First-principles data

GaAlB2N4 [#6] by PBEsol => incompressibility 265 GPa